HoFeO3 (space group Pnma), (121) surface, ending in O over 2 O, O and O by r2SCAN+U (remark: 4f moments left out) -> moment within spheres of topmost atoms (Fe) 3.75 μB
AgCuPSe4 (space group I-4), (101) surface, ending in Se over Ag by r2SCAN+rVV10 -> work function 5.56 eV
Ba3Sc2Cr2As2O5 (space group I4/mmm), (103) surface, ending in half a plane of Ba over As by r²SCAN -> outer atoms move out from slab middle (Ba) -0.30 Å
(101) Ni4Sb4Ti3 surface (space group I-42m, tetragonal), terminated by a half-occupied layer of Sb over Ni by r²SCAN -> filled surface states above valence top 0.29 eV, empty surface states below conduction bottom 0.23 eV, tensile surface stress averaged over directions 1.4 N/m
CuBSeS (space group Cc), (010) surface, ending in S over B, from the bulk band edges by HSE06 -> ionization energy 5.53 eV
(110) ordered CuIn0.5Ga0.5Te2 surface (space group I-4, tetragonal), terminated by CuInTe2 over Te, from the bulk band edges by r2SCAN+rVV10 -> ionization energy 4.78 eV
(31-3) Ga2In5Mg5 surface (space group C2/m, monoclinic), terminated by Ga2In5Mg5 over Ga2In5Mg5 by r²SCAN -> surface energy 0.46 J/m²
BaCu2S4Sn (space group P3_121, trigonal) by r2SCAN with HSE06 band edges -> p type limit above valence band -0.08 eV, n type limit below conduction band 0.33 eV
P3ScSr3 (space group P2_1/c, monoclinic), Sc(i) center, growth conditions giving the lowest defect formation energy by r2SCAN+rVV10 with HSE06 band edges (remark: further charges may be stable) -> formation energy with Fermi level in mid gap 0.18 eV
MnNiSe4 (space group P2/m, monoclinic) by r2SCAN+rVV10 -> layer work function 5.23 eV, layer thickness between outermost nuclei 2.75 Å, layer strain when freed -0.6 %, layer spacing in the crystal 5.71 Å, shortest contact between layers 3.57 Å
HfO2 (space group Pca21), Y on Hf's site next to Zr on Hf's site by PBE0 -> binding energy (positive if they attract) (Y_Hf(0) + Zr_Hf(0) → Y_Hf–Zr_Hf(0)) 0.00 eV, binding energy (positive if they attract) (Y_Hf(-1) + Zr_Hf(0) → Y_Hf–Zr_Hf(-1)) 0.01 eV
MgPt7Ge2 (space group I4/mmm), (101) surface, ending in half a plane of Mg over Pt by r²SCAN -> outer atoms move out from slab middle (Mg) -0.25 Å
I-Cu2S4W (space group I-42m, tetragonal), H(i) center by r2SCAN+rVV10 with HSE06 band edges -> transition level above valence band (+1/0) 1.26 eV, transition level below conduction band (+1/0) 1.07 eV, transition level above valence band (0/-1) 2.05 eV, transition level below conduction band (0/-1) 0.28 eV
Cu2O (space group Pn-3m, cubic), interstitial Ge diffusion, cuprite, q=+2 by HSE06 -> migration barrier (in all three dimensions) 0.38 eV
zinc-blende AlAs (space group F-43m, cubic), Te(As)-Si(Al) by r²SCAN -> lowest energy found relative to the nearest pair (charge +2, 4.71 Å apart) -0.25 eV
(10-10) Ca5Ir3O12 surface (space group P-62m, hexagonal), terminated by O over O and CaIr by r²SCAN -> outer atoms move out from slab middle (O) -0.18 Å
Cl8Ge2InNa (space group P-1, triclinic) by HSE06 -> calculated layer band gap 4.34 eV
MnPd5S (space group P4/mmm), (001) surface, ending in half a plane of S over 2 Pd by r²SCAN -> surface energy 0.83 J/m²
(001) ordered Mg0.5Hg0.25Zn0.25Se surface (space group I-42m, tetragonal), terminated by a half-occupied layer of HgZn over 2 Se, from the bulk band edges by r2SCAN+rVV10 -> electron affinity 4.64 eV
(10-12) AuNdSn surface (space group P6_3mc, hexagonal), terminated by Sn over Au and 2 Nd by r²SCAN -> work function 3.94 eV
wurtzite AlN, As(N) center by PBE0 (remark: As_N can rearrange into a lower defect) -> transition level above valence band (+3/+2) 0.76 eV, transition level above valence band (+2/+1) 0.98 eV, transition level above valence band (+1/0) 1.61 eV
stibnite S3Sb2, Cr(Sb) center, 4c site (0.35, 0.25, 0.96), most favorable growth conditions for this defect by r2SCAN+rVV10 with HSE06 band edges -> formation energy with Fermi level in mid gap 0.86 eV
(100) BaGe2Mg3 surface (space group C2/m, monoclinic), terminated by Mg over Ge, Mg and Ba by r²SCAN -> tensile surface stress averaged over directions 0.4 N/m
(112) AlAsO4 surface (space group I-4, tetragonal), terminated by a half-occupied layer of O over AlAs, from the bulk band edges by HSE06 -> electron affinity 4.94 eV